First-principles data

With r2SCAN+rVV10, we obtain for a neutral B atom on Si's site in H-covered 4H-SiC(000-1) (0.98 nm² cell) (remark: this method missed its lab check) an E(layer 2) − E(layer 6) of -0.34 eV and a ΔE(6→4), negative when favorable of -0.01 eV.
Calculations on an Al substitutional on Hf in baddeleyite-type hafnium oxide (charge 0, spin 1/2, about C1 symmetry, nucleus: O with 3 Hf at 2.03 to 2.16 Å, 2.94 Å from the atom with the most spin) with DD-PBE0 on HSE06 geometries (remark: a lower, rearranged state exists) yield a ¹⁷O A_iso of -3.59 MHz, an anisotropic part b of the ¹⁷O hyperfine interaction (A∥ = a_iso + 2b) of -4.34 MHz, a nuclear quadrupole coupling constant of ¹⁷O of -0.98 MHz and a net unpaired spin inside the atomic Voronoi polyhedron of 0.024 electrons.